Computed values

alpha-Fe2O(PO4) | r2SCAN+U | formation energy -2.1 eV/atom